Simulation summary

Crystal & Space group & Case & Method & Computed electronic band gap [eV] & measured \\
\hline
YInN2 & P4/mmm & (110) slab, 7.1 Å slab & PBEsol & 0.0 & - \\
NbS2Cl2 & C2/m & 2D sheet, 1-layer-thick film & r2SCAN & 1.9 & bulk NbS2Cl2 (C2/m): band gap = 1.89 eV (single crystal, 298 K, indirect, optical absorption) \\
KMgSb & P4/nmm & (100) slab, 9.7 Å slab & vdW-DF-cx & 1.1 & - \\
ordered Ga0.5Al0.5N & P3m1 & (11-20) slab, 7.9 Å slab & HSE06@PBE & 3.4 & - \\
TaVC2 & P4/mmm & - & PW91 & 0.0 & - \\
rutile HfO2 & P42/mnm & - & HSE06@PBE & 5.7 & HfO2 (amorphous): band gap = 5.7 eV (electron energy loss spectroscopy) \\
TaWS4 & C2/m & sheet, 2 layers & PBE & 0.0 & - \\
CdGeCl6 & - & 2D sheet & HSEsol & 4.0 & - \\